First-principles data

1. CdAlAsSe (R3m), substitutional Si impurity at the Al site: HSE06 ε(+/0) − Ev 1.99 eV, Ec − ε(+/0) 0.02 eV
2. DyAl3Cl12 (P3112), H in an interstitial position: DD-RSH-CAM (remark: 4f levels left out) ε(+/−) − Ev 4.43 eV, Ec − ε(+/−) 3.77 eV
3. ordered Ga0.2Al0.8P (Imm2), substitutional Si impurity at the Al site, site 4d at 0 0.4 0: DD-RSH-CAM ε(+/0) − Ev 2.40 eV, Ec − ε(+/0) 0.05 eV
4. Ca2CuZn2P3 (P63/mmc), substitutional Al impurity at the Zn site: r2SCAN with HSE06 band edges ε(+/0) − Ev 0.86 eV, Ec − ε(+/0) 0.02 eV
5. β-Zn2P2O7, substitutional Cu impurity at the Zn site: r2SCAN with HSE06 band edges ε(+/0) − Ev 0.74 eV, Ec − ε(+/0) 5.19 eV, ε(0/−) − Ev 3.81 eV, Ec − ε(0/−) 2.12 eV
6. Ca2Ge3O8 (C2/m), O-site vacancy, site 8j at 0.1 0.22 0.89: DD-RSH-CAM (remark: further charges may be stable) ε(2+/0) − Ev 4.29 eV, Ec − ε(2+/0) 2.57 eV
7. zinc-blende GaN, substitutional Sn impurity at the Ga site: HSE06 ε(+/0) − Ev 2.98 eV, Ec − ε(+/0) 0.03 eV
8. Ba3(VO)2(PO4)4 (P-1), vanadium self-interstitial: r2SCAN with HSE06 band edges (remark: further charges may be stable) ε(5+/4+) − Ev 0.88 eV, Ec − ε(5+/4+) 2.34 eV, ε(4+/3+) − Ev 1.31 eV, Ec − ε(4+/3+) 1.91 eV, ε(3+/2+) − Ev 1.78 eV, Ec − ε(3+/2+) 1.44 eV
9. Te2O3F2 (P-1), Te-site vacancy, site 2i at 0.12 0.4 0.22: r2SCAN+rVV10 with HSE06 band edges ε(0/3−) − Ev 2.02 eV, Ec − ε(0/3−) 2.64 eV, ε(3−/4−) − Ev 2.06 eV, Ec − ε(3−/4−) 2.60 eV
10. 2H-AlN, substitutional Ge impurity at the Al site paired with a substitutional Hf impurity at the Al site: r²SCAN ε(2+/0) − Ev 3.32 eV, ε(0/−) − Ev 4.13 eV, ε(−/2−) − Ev 4.80 eV
11. Tb3CuSiSe7 (P63), substitutional P impurity at the Si site: r2SCAN with HSE06 band edges (remark: 4f levels left out) ε(+/0) − Ev 1.63 eV, Ec − ε(+/0) 0.72 eV, ε(0/−) − Ev 1.70 eV, Ec − ε(0/−) 0.66 eV
12. Ga7Se10 (R32), substitutional I impurity at the Se site, site 9d at 0.59 0 0: HSE06 ε(+/−) − Ev 2.02 eV, Ec − ε(+/−) 0.54 eV
13. bytízite (Cu3SbSe3), substitutional F impurity at the Se site, site 8d at 0.16 0.06 0.84: r2SCAN with HSE06 band edges ε(+/−) − Ev 0.70 eV, Ec − ε(+/−) 0.61 eV
14. alpha-quartz SiO2, substitutional As impurity at the Si site paired with a Si-site vacancy: HSE06 (remark: As_Si–v_Si(-1) has rearranged away from the named sites; the host may rearrange around As_Si–v_Si(-1); As_Si–v_Si(-3) may not be converged) ε(−/3−) − Ev 5.18 eV, Ec − ε(−/3−) 2.61 eV
15. Bi3GaS6 (Cmc21), antisite Bi on the Ga sublattice: HSE06 (remark: further charges may be stable) ε(2+/0) − Ev 0.64 eV, Ec − ε(2+/0) 1.50 eV
16. orthorhombic YF3 (Pnma), substitutional La impurity at the Y site: r2SCAN with HSE06 band edges ε(0/−) − Ev 9.63 eV, Ec − ε(0/−) 0.63 eV